DFT results

We ran DD-PBE0 on HSE06 geometries on a Fe$_{\mathrm{Ga}}$-V$_{\mathrm{N}}$ pair in wurtzite GaN [P6$_3$mc, #186] (charge 0, spin 2, about Cs symmetry, nucleus: Ga with 4 N at 1.92 to 1.96 Å, 3.16 Å from the atom with the most spin, mean of 4 alike) (remark: the isotropic part lacks core polarization) and found that its isotropic hf interaction constant a of ⁶⁹Ga is 10.0 MHz and its axial hyperfine coupling constant b of ⁶⁹Ga (with A∥ = a + 2b) is 0.89 MHz.
When Cr on Ga's site in beta-Ga2O3 [C2/m] (charge +1, spin 1, on the Ga site with 6 O at a mean 2.00 Å, about Cs symmetry, nucleus: Ga with 4 O at 1.82 to 1.89 Å, 3.32 Å from the atom with the most spin, mean of 2 alike) is calculated with PBEsol on HSE06 geometries (remark: the isotropic part lacks core polarization), the isotropic hf interaction constant a of ⁶⁹Ga is 24.1 MHz and the axial hyperfine coupling constant b of ⁶⁹Ga (with A∥ = a + 2b) is 1.45 MHz.